r²SCAN on HSE06 geometries gives Hg_C in diamond (carbon) (charge 0, spin 1, about C2v symmetry, nucleus: C with 4 C at 1.52 to 1.55 Å, 2.28 Å from the atom with the most spin, mean of 6 alike) (remark: in a test radical the isotropic part was over 25% off the all-electron value) an isotropic HFCC for ¹³C of 17.7 MHz and a ¹³C anisotropic hyperfine parameter b (A∥ = a + 2b) of 2.33 MHz.
RPBE//rev-vdW-DF2 gives SiHCl3* dissociation into SiHCl2* and Cl* on Si-terminated Mo3Si(110) with 5.9 preadsorbed I atoms per nm² (surface cell area 1.35 nm²) (remark: the layer rearranges into a higher form than its reference, and a lower one may exist; only an estimate, as no saddle converged; the reactant is unbound in this method, so this means little) an E_TS − E_IS, with the adsorbed reactant as initial state of 3.29 eV.
r²SCAN on HSE06 geometries gives the Zr_Hf–W_Hf center in m-hafnia (charge 0, spin 1, about C1 symmetry, nucleus: Hf with 7 O at 2.05 to 2.24 Å, 3.42 Å from the atom with the most spin) a Voronoi atomic spin population ρ of 0.005 electrons.
B2GP-PLYP-D3(BJ)//ωB97X-D3(BJ) predicts that the gas-phase reaction e + TaCl4(NiPr2) → TaCl3(NiPr2) + Cl⁺ + 2e (remark: not checked against measurements) has a thermochemical threshold at 0 K of 16.67 eV.
HSE06 predicts that an In vacancy near the interface of Al2O3 on In-terminated InP(001) (6.5 Å into the InP from interface 1, the upper cation-terminated (001) face of InP against Al2O3, at a site bonded to 4 P) (remark: one site in one model; shallow levels aren't counted; the defect moves or rebonds away from this site) has a thermodynamically stable charge state for E_F at the InP valence band maximum of 1 e and a q (E_F at InP CBM) of -3 e.
r²SCAN with a full core hole predicts that an O atom (neighbours Ga at 1.85 Å (which has 4 O), In at 2.08 Å (6 O), In at 2.16 Å (6 O)) in amorphous In-Ga oxide (In:Ga = 3:1) (defect-free, quenched sample 6, 1 eV broadening, energy scale calibrated to ZnO's measured peak) (remark: not checked against measurements; a learned potential made the glass) has an absolute height of the 1st of 2 peaks in the oxygen K-edge absorption spectrum of 1.12 Mb and a peak absorption cross section at the oxygen K edge (2nd peak out of 2) of 0.92 Mb.
r²SCAN predicts that a regular Si–O bond near the interface of orthorhombic-phase Hf0.5Zr0.5O2(100) on amorphous SiO2 (0.1 Å into the amorphous SiO2 from interface 2, total charge 0, reaction: among the atoms of Si-O + H2, a step that breaks Si-O and H-H and forms Zr-O, Si-H and O-H) (remark: one path at one site in one model; a more direct path may be much lower; not checked against measurements) has an apparent activation energy relative to the separated neutral site and gas-phase H2 of 2.59 eV.
PBEsol ΔSCF on r²SCAN+rVV10 geometries gives an Al atom (bonded to O and 2 C, and to F of the surface) of intact adsorbed AlMe2(OiPr) on β-Si3N4(0001) with 6.0 F and 6.0 NH per nm² (surface concentration Γ = 0.67 nm⁻²) (remark: its lab check passed, but had no case like this; its calibration, in a metal, may not carry over; at best metastable, as a reacted form is lower) an Al 2p3/2 BE (vs. E_vac of the adsorbate-free surface, one-point calibration to experiment) of 78.37 eV.
HSE06 on r²SCAN geometries predicts that an In atom (bonded to 5 O; 3.74 Å from the defect) at an O vacancy with one H 4.0 Å away (charge -1; as H on metal; the missing O was bonded to 2 In and 2 Zn; the metals nearest to the vacant site are Ga at 1.6 Å, In at 1.6 Å, Zn at 2.1 Å, Ga at 3.2 Å and Zn at 3.4 Å) in amorphous multicomponent oxide with In, Ga and Zn cations in a mole ratio of 3:1:1 (remark: such values missed their lab check, which had only other elements; a learned potential made the glass; it may ionize in a larger cell; metals trap two of the electrons, and in HSE06 such forms are almost never as stable as charge +1) has a ¹¹⁵In quadrupolar coupling constant C_Q of 332 MHz.
PBEsol (partly with r²SCAN force constants) + T-matrix and Boltzmann transport gives W_In in indium gallium zinc oxide [R3m, No. 160] (ordered model, q = +2, 1 unpaired electron(s), no phonon–free-carrier scattering, 1×10²⁰ cm⁻³ defects, direction-averaged) (remark: the same calculation in r2SCAN missed its lab check on dopants that give free carriers; leaves out scattering by the defect's spin or reorientation; the change in the bonds probably reaches beyond the atoms calculated; the real, disordered material conducts heat much less well; sensitive to a small gap between the defect's levels) a LTC at room temperature with the defect modelled solely by its mass difference ΔM of 21.1 W m-1 K-1.
r²SCAN predicts that an O atom (bonded to 3 Ga; 2.90 Å from the defect) at an O vacancy holding two H (charge +2; as one H on metal and a hydroxyl; the missing O was bonded to 3 Ga; nearest metals Ga at 2.0 Å, Ga at 2.1 Å, Ga at 2.3 Å, Ga at 2.8 Å and Ga at 3.1 Å) in amorphous In-Ga oxide (In:Ga = 1:2) (remark: not checked against measurements; a learned potential made the glass; without the cell's charged background, about 0.2 eV higher per unit of positive charge; with the core hole its sign may differ) has an initial-state O 1s core-level binding energy shift relative to the O average in the defect-free film of -0.19 eV and an O 1s binding energy shift without final-state effects, relative to the same atom in the absence of the defect of -0.07 eV.
HSE06 on r²SCAN geometries predicts that an O atom (bonded to 1 Ga and 2 Zn at 1.78 to 1.92 Å) in amorphous ternary oxide containing gallium and zinc in a mole ratio of 1 to 1 (defect-free, melt-quenched sample 4) (remark: such values missed their lab check; a learned potential made the glass; the sign means little, as η is near 1) has a C_Q(¹⁷O) of 3.99 MHz.
PBEsol on HSE06 geometries gives the V_Si–Ti_Hf center in zircon-type hafnium orthosilicate (charge -3, spin 1/2, about Cs symmetry, nucleus: Hf with 8 O at 1.97 to 2.40 Å, 2.12 Å from the atom with the most spin) a Voronoi atomic spin population ρ of -0.006 electrons.
LAK on r²SCAN geometries gives SnO2 (P42/mnm) heavily doped with Te to 1.1×10²¹ cm⁻³ (4.17% substitution of Sn) (periodic charge-neutral doping, pristine r2SCAN lattice constants, SOC not included) (remark: not checked against measurements) a VBM shift upon doping, with host-core alignment of -0.023 eV, a retained spectral weight at the valence band maximum (VBM) of 99 % and a percentage contribution of tellurium to the valence band maximum (VBM) of 0.0 %.
ωB97X-D3(BJ) gives the transition state of the gas-phase reaction Mo(MeCp)(CO)2(NO) + SiH(OSiH3)3 → MoH(CO)2(NO) + Si(OSiH3)3(cyclo[C(CH3)CHCHCHCH]) (singlet path; second reactant: a molecular model of a hydride; surface modeled: silica) a breaking Mo–C bond length of 2.40 Å, a Mayer bond order of the breaking Mo–C bond of 1.07, a breaking Si–H bond length of 1.59 Å, a Mayer bond order of the breaking Si–H bond of 0.48, a length of the forming Mo–H bond of 1.82 Å and a BO_Mayer(Mo–H) of the forming bond of 0.41.
PBEsol + non-self-consistent spin-orbit coupling on rescaled r²SCAN geometries gives a freestanding 0.43 nm (111) film of rhodium aluminide [Pm-3m, No. 221] (5 atomic layers thick, Al-terminated top and bottom, current in the [1-21] direction at 300 K) (remark: not checked against measurements) a ballistic conductance normalised to width of 3.27 G₀/nm, a ballistic conductance normalised to cross-sectional area of 0.590 ×10¹⁵ S/m², a conductance per unit cross section relative to bulk in the ballistic limit of 1.35 and a σ/σ_bulk (same constant τ) of 0.789.